DFT results

1. triclinic AlRbBrCl5 (P1): vdW-DF3-opt1 calculated E_g 2.5 eV
2. Cu6ZnAl (P-6m2): PBEsol elastic constant C33 276.9 GPa, elastic constant C44 53.32 GPa, Poisson's ratio (Voigt–Reuss–Hill average) 0.333, speed of sound (longitudinal, polycrystalline) 5.271 km/s, aggregate shear-wave velocity V_S 2.641 km/s, Debye temperature Θ_D from the average sound velocity 386.7 K